Calculated properties

## MoRu₃ (space group Pmmn, orthorhombic)
r2SCAN results
average interband ε₂ between 800 and 2500 nm: 59

## Ti₃Ge (space group Pmmn, orthorhombic)
r2SCAN results
average interband ε₂ between 800 and 2500 nm: 40

## Pd₄AuAs (space group C2/m, monoclinic)
r2SCAN results
average interband ε₂ between 800 and 2500 nm: 49

## DyAgSn (space group P6₃mc, hexagonal)
r2SCAN results
average interband ε₂ between 800 and 2500 nm: 12